First-principles data

| Formula | Symmetry | Case | Functional | Remark | Result |
|---|---|---|---|---|---|
| Nb2CN | P3m1 | (11-20) surface, 7.7 Å film | HISS | doubtful: it includes the strain energy of another functional's geometry | surface energy per unit area 2.84 J/m^2 |
| YGe2TaO8 | I-4m2 | neutral Ge vacancy (site 2 of 2), 36-atom cell, from the pure elements | r2SCAN | doubtful: two programs disagree under PBEsol | defect formation energy 7.59 eV |